Computed values

Calculations on MoPd8 in No. 139 ((001) plane strained biaxially by +1.5%, remaining dimensions unchanged) with GFN1-xTB (tight binding) yield an energy relative to the unstrained cell of 6.698 meV/atom and a mean in-plane stress, positive in tension of 4.195 GPa.